DFT results

Q: What does r2SCAN+rVV10 give for hexagonal Sb2Te (P-3m1)?
A: The single-axis rms displacement u_rms (Sb, 0 K) is 0.043 Å and the single-axis rms displacement u_rms (Te, 0 K) is 0.041 Å.

Task: estimate the r2SCAN+U+rVV10 result for TiBr2 (P-3m1).
Answer: single-axis rms displacement u_rms (Ti, 0 K) 0.051 Å and single-axis rms displacement u_rms (Br, 0 K) 0.048 Å

Task: estimate the DFT-r2SCAN result for H1 O6 Sr1 Te1 V1 (No. 14).
Answer: single-axis rms displacement u_rms (Sr, 0 K) 0.042 Å, single-axis rms displacement u_rms (V, 0 K) 0.040 Å, single-axis rms displacement u_rms (H, 0 K) 0.131 Å, single-axis rms displacement u_rms (Te, 0 K) 0.037 Å and single-axis rms displacement u_rms (O, 0 K) 0.065 Å

Task: estimate the DFT-r2SCAN result for half-Heusler ScPdSb.
Answer: single-axis rms displacement u_rms (Sc, 0 K) 0.045 Å, single-axis rms displacement u_rms (Pd, 0 K) 0.037 Å and single-axis rms displacement u_rms (Sb, 0 K) 0.034 Å

Task: estimate the DFT-r2SCAN result for Gd1 Mg1 Na1 O6 W1 (No. 4).
Answer: single-axis rms displacement u_rms (Na, 0 K) 0.067 Å, single-axis rms displacement u_rms (Gd, 0 K) 0.031 Å, single-axis rms displacement u_rms (Mg, 0 K) 0.048 Å, single-axis rms displacement u_rms (W, 0 K) 0.026 Å and single-axis rms displacement u_rms (O, 0 K) 0.055 Å

Task: estimate the DFT-r2SCAN result for Fe1 Ni1 Sb2 Zr2 (No. 160).
Answer: single-axis rms displacement u_rms (Zr, 0 K) 0.034 Å, single-axis rms displacement u_rms (Fe, 0 K) 0.038 Å, single-axis rms displacement u_rms (Ni, 0 K) 0.040 Å and single-axis rms displacement u_rms (Sb, 0 K) 0.032 Å

Task: estimate the DFT-r2SCAN result for Y5Ge2O12 (C2/m).
Answer: single-axis rms displacement u_rms (Y, 0 K) 0.035 Å, single-axis rms displacement u_rms (Ge, 0 K) 0.035 Å and single-axis rms displacement u_rms (O, 0 K) 0.054 Å

Task: estimate the r2SCAN+rVV10 result for Hg1 O2 (No. 12).
Answer: single-axis rms displacement u_rms (Hg, 0 K) 0.038 Å and single-axis rms displacement u_rms (O, 0 K) 0.069 Å

Q: What does DFT-r2SCAN give for La2 O7 Sb1 Sc1 (No. 74)?
A: The single-axis rms displacement u_rms (La, 0 K) is 0.034 Å, the single-axis rms displacement u_rms (Sc, 0 K) is 0.040 Å, the single-axis rms displacement u_rms (Sb, 0 K) is 0.028 Å and the single-axis rms displacement u_rms (O, 0 K) is 0.056 Å.

Task: estimate the DFT-r2SCAN result for CsNaTiO3 (Cmcm).
Answer: single-axis rms displacement u_rms (Cs, 0 K) 0.043 Å, single-axis rms displacement u_rms (Na, 0 K) 0.064 Å, single-axis rms displacement u_rms (Ti, 0 K) 0.040 Å and single-axis rms displacement u_rms (O, 0 K) 0.061 Å

Task: estimate the DFT-r2SCAN result for Al1 Cu2 S1 Se2 (No. 9).
Answer: single-axis rms displacement u_rms (Cu, 0 K) 0.050 Å, single-axis rms displacement u_rms (Al, 0 K) 0.053 Å, single-axis rms displacement u_rms (Se, 0 K) 0.043 Å and single-axis rms displacement u_rms (S, 0 K) 0.050 Å

Q: What does DFT-r2SCAN give for CuRuF6 (P-1)?
A: The single-axis rms displacement u_rms (Cu, 0 K) is 0.043 Å, the single-axis rms displacement u_rms (Ru, 0 K) is 0.035 Å and the single-axis rms displacement u_rms (F, 0 K) is 0.064 Å.

Task: estimate the r2SCAN+U result for pyrochlore Hg₂Ni₂OF₆.
Answer: single-axis rms displacement u_rms (Hg, 0 K) 0.034 Å, single-axis rms displacement u_rms (Ni, 0 K) 0.039 Å, single-axis rms displacement u_rms (O, 0 K) 0.059 Å and single-axis rms displacement u_rms (F, 0 K) 0.062 Å

Task: estimate the r2SCAN+rVV10 result for Au1 Br3 Rb1 (No. 12).
Answer: single-axis rms displacement u_rms (Rb, 0 K) 0.066 Å, single-axis rms displacement u_rms (Au, 0 K) 0.040 Å and single-axis rms displacement u_rms (Br, 0 K) 0.058 Å

Q: What does DFT-r2SCAN give for Ag3SbS3 (P21/c)?
A: The single-axis rms displacement u_rms (Ag, 0 K) is 0.056 Å, the single-axis rms displacement u_rms (Sb, 0 K) is 0.044 Å and the single-axis rms displacement u_rms (S, 0 K) is 0.057 Å.

Q: What does DFT-r2SCAN give for In2 Mg6 N1 (No. 225)?
A: The single-axis rms displacement u_rms (Mg, 0 K) is 0.061 Å, the single-axis rms displacement u_rms (In, 0 K) is 0.042 Å and the single-axis rms displacement u_rms (N, 0 K) is 0.060 Å.

Q: What does r2SCAN+rVV10 give for Bi2 Se7 Sn4 (No. 12)?
A: The single-axis rms displacement u_rms (Bi, 0 K) is 0.039 Å, the single-axis rms displacement u_rms (Sn, 0 K) is 0.046 Å and the single-axis rms displacement u_rms (Se, 0 K) is 0.050 Å.

Task: estimate the DFT-r2SCAN result for BiInTeO6 (P-31c).
Answer: single-axis rms displacement u_rms (Bi, 0 K) 0.032 Å, single-axis rms displacement u_rms (In, 0 K) 0.035 Å, single-axis rms displacement u_rms (Te, 0 K) 0.029 Å and single-axis rms displacement u_rms (O, 0 K) 0.057 Å

Q: What does DFT-r2SCAN give for In2 Pb1 S4 (No. 62)?
A: The single-axis rms displacement u_rms (Pb, 0 K) is 0.042 Å, the single-axis rms displacement u_rms (In, 0 K) is 0.041 Å and the single-axis rms displacement u_rms (S, 0 K) is 0.053 Å.

Task: estimate the DFT-r2SCAN result for Fe4 La1 P12 (No. 204).
Answer: single-axis rms displacement u_rms (La, 0 K) 0.034 Å, single-axis rms displacement u_rms (Fe, 0 K) 0.034 Å and single-axis rms displacement u_rms (P, 0 K) 0.043 Å

Q: What does DFT-r2SCAN give for Cd1 K2 O2 (No. 60)?
A: The single-axis rms displacement u_rms (K, 0 K) is 0.062 Å, the single-axis rms displacement u_rms (Cd, 0 K) is 0.042 Å and the single-axis rms displacement u_rms (O, 0 K) is 0.067 Å.

Task: estimate the DFT-r2SCAN result for MoGe2 (Pnma).
Answer: single-axis rms displacement u_rms (Mo, 0 K) 0.030 Å and single-axis rms displacement u_rms (Ge, 0 K) 0.036 Å

Q: What does DFT-r2SCAN give for Na2Sb2(C2O4)F6 (C2/c)?
A: The single-axis rms displacement u_rms (Na, 0 K) is 0.068 Å, the single-axis rms displacement u_rms (Sb, 0 K) is 0.041 Å, the single-axis rms displacement u_rms (C, 0 K) is 0.061 Å, the single-axis rms displacement u_rms (O, 0 K) is 0.073 Å and the single-axis rms displacement u_rms (F, 0 K) is 0.073 Å.

Task: estimate the r2SCAN+U result for As2 Ba1 Co2 O8 (No. 148).
Answer: single-axis rms displacement u_rms (Ba, 0 K) 0.042 Å, single-axis rms displacement u_rms (Co, 0 K) 0.041 Å, single-axis rms displacement u_rms (As, 0 K) 0.035 Å and single-axis rms displacement u_rms (O, 0 K) 0.059 Å